Calculated properties

an O vacancy near the interface of Al2O3 on Al0.25Ga0.75N(0001), 3.2 Å into the amorphous Al2O3 from interface 2, the N face, (000-1), of Al0.25Ga0.75N against Al2O3, at a site bonded to 3 Al by HSE06 (remark: one site in one model; shallow levels aren't counted; includes a wider rearrangement of the stack; a lower structure may be missing) => stable defect charge at E_F − E_V = 0, with E_V that of Al0.25Ga0.75N 2 e, charge state with the lowest formation energy for E_F at the CBM of Al0.25Ga0.75N 0.00 e
a Ga dangling bond (backed by three N) near the interface of SiO2 on the polar faces of Al0.25Ga0.75N, 0.6 Å into the Al0.25Ga0.75N from interface 1, the metal face, (0001), of Al0.25Ga0.75N against SiO2 by TASK (remark: one site in one model; shallow levels aren't counted) => stable defect charge at E_F − E_V = 0, with E_V that of Al0.25Ga0.75N 1 e, charge state with the lowest formation energy for E_F at the CBM of Al0.25Ga0.75N -1 e
near-interface V_N, Si3N4 on the polar faces of Al0.25Ga0.75N, interface 2, Al0.25Ga0.75N (000-1) (N face)/amorphous Si3N4, d = 4.0 Å into the Si3N4, site bonded to 3 Si atoms by HISS (remark: one site in one model; shallow levels aren't counted; the defect moves or rebonds away from this site) => stable defect charge at E_F − E_V = 0, with E_V that of Al0.25Ga0.75N 3 e, charge state with the lowest formation energy for E_F at the CBM of Al0.25Ga0.75N -1 e